[DFT (r2SCAN)] Zr4AlC2 (Cmcm), (001) slab, ZrAl termination above Zr: electron work function = 3.84 eV